First-principles data

At the r2SCANh level, Li₃B₁₃N₁₄ (Pm, monoclinic) shows a calculated electronic band gap of 1.19 eV.

According to r²SCAN, La2AuTl (Amm2) has a ρ of 9.28 g/cm^3, an energy above the convex hull of competing phases of 59 meV per atom, a cohesive energy per atom of 3.99 eV atom⁻¹ and a D(E_F) of 0.79 per eV per atom.

According to r²SCAN, NaLi₂AsO₄ (Pmn2₁, orthorhombic) has a calculated minimum direct band gap of 5.06 eV.

According to r2SCAN+rVV10, La₂SnTe₃ (P4̄m2, tetragonal) has a volume per atom of 31.6 Å^3/atom.

According to PBEsol, SbO₂F (Pnma, orthorhombic) has a magnetic moment of 0.00 μB/atom.

At the r²SCAN level, SrGd₆Pd₃ (P6₃mc, hexagonal) shows a volume per atom of 28.6 Å^3/atom.

At the r²SCAN level, Han purple (P2/m, monoclinic) shows a maximum local magnetic moment of 0.68 μB, a saturation magnetisation μ_0M_s of 0.00 T and an energy gain of the FM state over the most stable alternative spin configuration of -6.9 meV per magnetic atom.

According to r²SCAN, Ca₃PbSe₄ (Pm3̄m, cubic) (remark: the crystal is unstable) has a decomposition energy for Se(s) loss of 1.25 eV per Se atom.

At the r²SCAN level, half-Heusler TiPtGe (F-43m) shows a ρ of 9.97 g/cm^3, an energy above the convex hull of competing phases of -232 meV per atom and a cohesive energy per atom of 5.72 eV atom⁻¹.

At the r²SCAN level, Y₄NiPbSb₃ (Immm, orthorhombic) shows a volume per atom of 27.4 Å^3/atom.

At the r²SCAN level, SrZn₂Sb₂ (Pnma, orthorhombic) shows a formation enthalpy of -0.58 eV atom⁻¹.

At the r2SCAN+U level, orthorhombic LaTiO3 (Pnma) shows a maximum local magnetic moment of 0.65 μB, a saturation magnetisation μ_0M_s of 0.00 T and an energy gain of the FM state over the most stable alternative spin configuration of -7 meV per magnetic atom. As measured, it has an ordered moment of 0.46 μB (orthorhombic, for Ti). As measured, LaTiO3 (phase not stated) has a saturation moment per atom of 0.0014 μB (polycrystal, 4.2 K, weak ferromagnet, approximate value).

According to PBE, Sc₂TiCrC₄ (Immm, orthorhombic) has an elastic shear modulus of 131 GPa and a Young modulus of 318 GPa.

According to r2SCAN+U+rVV10, chromium(II) iodide (Pnnm, orthorhombic) has a magnetic moment of 1.33 μB/atom.

At the r2SCANh level, NaCl-type magnesium selenide shows a calculated electronic band gap of 3.01 eV. Experimentally, MgSe (zinc blende, F-43m) has a band gap of 4.05 eV (300 K).

At the r²SCAN level, K₂BaPo₂ (C2/m, monoclinic) shows a ρ of 4.23 g/cm^3, an energy above the convex hull of competing phases of 57 meV per atom and a cohesive energy per atom of 2.97 eV atom⁻¹.

At the r2SCAN+rVV10 level, TcCl4 (Pbca) shows a maximum local magnetic moment of 1.85 μB, a saturation magnetisation μ_0M_s of 0.00 T and an energy gain of the FM state over the most stable alternative spin configuration of -8 meV per magnetic atom.

According to HSE06, CsBeIrF6 (P21/m) has a calculated electronic band gap of 3.88 eV.

According to HSE06, rubidium calcium bromide (Pnma, orthorhombic) has a calculated minimum direct band gap of 5.96 eV.

According to r²SCAN, WCrSi (Cmcm) has a formation enthalpy of -0.17 eV atom⁻¹.

At the r²SCAN level, KMnFeS₃ (C222₁, orthorhombic) shows a ρ of 2.58 g/cm^3 and a cohesive energy per atom of 3.74 eV atom⁻¹.

At the HSE06 level, BeSiF₆ (Imm2, orthorhombic) shows a volume per atom of 11.5 Å^3/atom.

At the r²SCAN level, TiNb₂GaC₂ (P6₃/mmc, hexagonal) shows a ρ of 6.98 g/cm^3, an energy above the convex hull of competing phases of -28 meV per atom, a cohesive energy per atom of 6.69 eV atom⁻¹ and a D(E_F) of 0.30 per eV per atom.

According to HSE06, LiCu₃HfSe₄ (P4̄3m, cubic) has a calculated minimum direct band gap of 2.89 eV.